Simulation summary

| Compound | Space group | Case | Method | Remark | Result |
|---|---|---|---|---|---|
| In-Ga-Zn oxide (amorphous, 5:1:6 metal atomic ratio) | - | O atom (bonded to 2 In and 2 Zn; 3.64 Å from the defect) (the lower in coupling of 2 such) at an O vacancy with one H 3.2 Å away (charge -1; as H on metal; the missing O was bonded to 1 In, 1 Ga and 1 Zn; the metals nearest to the vacant site are In at 1.7 Å, In at 2.0 Å, In at 2.3 Å, Zn at 2.3 Å and Zn at 3.7 Å) | HSE06 on r2SCAN geometries | such values missed their lab check; a learned potential made the glass; the structure isn't a minimum in HSE06; metals trap two of the electrons, and in HSE06 such forms are almost never as stable as charge +1 | C_Q(¹⁷O) -3.54 MHz |
| unsupported (011) nanosheet comprising 8 cationic layers of orthorhombic Pca21-Hf0.5Zr0.5O2 | - | polarization along c, alternating Hf/Zr cation planes, 37 Å² surface cell with 3 O added per face in a peroxo configuration | r2SCAN+rVV10 | not checked against measurements | ⟨q_Bader⟩ of cations in cation layer 7 (numbered from the surface that P points to) 2.67 e; ⟨q_Bader⟩ of cations in cation layer 8 (numbered from the surface that P points to) 2.61 e |
| antiferrodistortive STO | - | Al incorporated on the Ti sublattice (AlTi), total magnetic moment 1 μB for q = 0 and 0 μB for q = -1 | HSE06 + one-dimensional multiphonon theory | one charge is never the lowest (negative U); depends on the cell's size; may include a distortion of the host itself; from an extrapolated curve; other routes probably dominate; such values missed their lab check badly, and real capture can be far faster | direct MPE hole capture cross section at room temperature (initial charge -1) 1.1e-15 cm²; direct MPE hole capture cross section at 150 K (initial charge -1) 4.2e-16 cm²; direct MPE hole capture cross section at 450 K (initial charge -1) 2e-15 cm²; direct multiphonon rate coefficient for hole capture at room temperature into the defect with initial charge q = -1 7.5e-09 cm³/s; activation energy of the hole capture cross section near 300 K for charge state -1 0.04 eV |
| amorphous indium zinc oxide with an atomic In:Zn ratio of 2:1 | - | O atom (bonded to 4 In; 3.76 Å from the defect) at an O vacancy (charge +2; the missing O was bonded to 3 In and 1 Zn; nearest metals In at 2.0 Å, Zn at 2.4 Å, In at 2.5 Å, In at 2.6 Å and Zn at 3.2 Å) | r2SCAN | not checked against measurements; a learned potential made the glass; without the cell's charged background, about 0.2 eV higher per unit of positive charge; with the core hole its sign may differ | initial-state ΔBE(O 1s) vs. the O mean in the defect-free film 0.10 eV; defect-induced initial-state shift in the O 1s binding energy of the same atom 0.06 eV |
| clean (110) surface of tungsten | - | C atom (bonded to 2 H, N and C; one of 3 alike) of intact adsorbed Hf(NEtMe)4, surface concentration Γ = 0.67 nm⁻² | r2SCAN+rVV10 | - | r(C-H) 1.10 angstrom; r(C-N) 1.49 angstrom; bond length d(C-C) 1.52 angstrom; vertical position with respect to the top non-H surface atom prior to adsorption 3.1 angstrom |
| cubic ZnTe (zinc telluride) | #216 | C incorporated on the Te sublattice (CTe), -2 charge state, 1 × 10²⁰ defects per cm³, excluding phonon scattering by free carriers | PBEsol (partly with r2SCAN force constants) + T-matrix and Boltzmann transport | the same calculation in r2SCAN missed its lab check on dopants that give free carriers; the defect's scattering is probably a little low | κ_L at 200 K 18.9 W m-1 K-1; κ_L at 400 K 10.5 W m-1 K-1; κ_L at 600 K 6.88 W m-1 K-1 |
| the aqueous conversion of [La(C6H5O2)(H2O)8]²⁺ (tricapped trigonal prismatic, singlet, ligand bound by 1 phenolic O, protonated at phenolic O) to [La(C6H5O2)(H2O)7]²⁺ (square antiprismatic, singlet, ligand bound by 1 phenolic O, protonated at phenolic O) | - | balanced by liquid water; ligand, in any protonation state: catecholate | r2SCAN-D4/SMD//B3LYP-D4 with no outer waters | not checked against measurements | ΔG°(25 °C) -3.5 kJ mol⁻¹ |
| monoclinic gallium(III) oxide | - | complex of Cl incorporated on the O sublattice and Li incorporated on the Ga sublattice (ClO–LiGa), charge +1, spin 1, on the Ga site with 4 O at a mean 1.84 Å and the O site with 3 Ga at a mean 1.91 Å, about Cs symmetry | DD-PBE0 on HSE06 geometries | - | integrated spin density summed over all Cl sites 0.02 electrons; integrated spin density summed over all Ga sites -0.04 electrons; integrated spin density summed over all Li sites -0.01 electrons; integrated spin density summed over all O sites 2.03 electrons |
| Si(111) fully capped with H on top Si sites, 7.8 nm⁻² of which have been exchanged for F | - | one impact of a neutral 50 eV Ar atom, impinging normally, impact parameters 1.72 Å (F, 1.6 Å above the top) and 1.72 Å (Si, at the top), slab 0 K | RPBE on r2SCAN geometries | not checked against measurements; the slab is thin for this impact; one trajectory, not a mean | net reaction energy of the Ar impact, relaxed slab with Ar and all ejecta at rest, against the untouched slab and free projectile 15.68 eV |
| α-cristobalite SiO2 (101) bearing 2.4 Me3SiO groups/nm² and 2.4 OH/nm² | - | reaction O-H* + AlMe3 → O-AlMe2* + CH4 (first ligand exchange), lateral cell size 1.63 nm² | transition-state theory on rev-vdW-DF2//r2SCAN+rVV10 | r2SCAN+rVV10 missed its lab check on barriers | log10 k for the surface reaction of the adsorbed reactant (k in s⁻¹, 300 °C) 8.2; log10 k for the surface reaction of the adsorbed reactant (k in s⁻¹, 400 °C) 8.7 |
| dissociative attachment of an electron to the isolated 1:1 tetrahydrofuran adduct of WOCl4 to give the WOCl4⁻ anion and free THF | - | thf: tetrahydrofuran | B2GP-PLYP-D3(BJ)//ωB97X-D3(BJ) | not checked against measurements | thermodynamic threshold (T = 0 K) -2.50 eV |
| AlH(CH3)2* ⟶ AlH(CH3)* + CH3* on Al/Rh-terminated RhAl(110) with a PF3 areal density of 3.0 per nm² | - | lateral cell area: 1.01 nm² | harmonic transition-state theory on r2SCAN+rVV10//rev-vdW-DF2 | the same calculation in rev-vdW-DF2 missed its lab check on clean surfaces' barriers; the layer rearranges into a higher form than its reference, and a lower one may exist | log10 k_fwd (s⁻¹) at 200 °C 11.0; log10 k_fwd (s⁻¹) at 300 °C 11.3; log10 k_fwd (s⁻¹) at 400 °C 11.5; log10 of the probability of reaction per impinging gas molecule at 300 °C, provided the layer does not block it 0.0 |
| reaction MoCp2Cl2* → MoCpCl2* + (Cp)* on Mo(110) precovered with 6.8 Cl per nm² | - | lateral cell area: 1.75 nm² | harmonic transition-state theory on optB88-vdW//rev-vdW-DF2 | the same calculation in rev-vdW-DF2 missed its lab check on clean surfaces' barriers; the path may rise further; any barrier to entering the layer is left out; only an estimate, as no saddle converged; may be too fast, as any rise to the separated fragments isn't counted | log10 of the probability of reaction per impinging gas molecule at 300 °C, provided the layer does not block it -3.5 |
| Nb-for-Zr substitution in amorphous ZrB2 | - | averaged over the different sites | RPBE on r2SCAN geometries | not checked against measurements; a learned potential made the glass | E_f of the substitutional defect relative to bulk Nb and bulk Zr 0.40 eV |
| amorphous indium gallium oxide with an atomic In:Ga ratio of 1:5 | - | Ga atom (neighbours O at 1.81, 1.81, 1.82 and 1.96 Å; nearest metal Ga at 3.10 Å; 3.5 Å from the defect) at an O vacancy with one H 3.0 Å away (charge 0; as H on metal; the missing O was bonded to 3 Ga; the metals nearest to the vacant site are Ga at 1.6 Å, Ga at 1.8 Å, Ga at 2.2 Å, Ga at 3.5 Å and Ga at 3.5 Å) | LAK on r2SCAN geometries | not checked against measurements; a learned potential made the glass; the isotropic part lacks core polarization; this form is never the stable one in HSE06 | ⁶⁹Ga isotropic HFC constant 51.6 MHz; ⁶⁹Ga principal hyperfine coupling (smallest in magnitude) 47.3 MHz; gallium-69 principal hyperfine parameter A of intermediate magnitude 47.6 MHz; ⁶⁹Ga hyperfine principal value (largest in magnitude) 60.1 MHz |
| single adsorbed manganese atom on (111)-oriented rhodium strained 1.5% in biaxial tension | - | - | PBEsol | not checked against measurements | hopping barrier along the easiest diffusion direction 0.152 eV |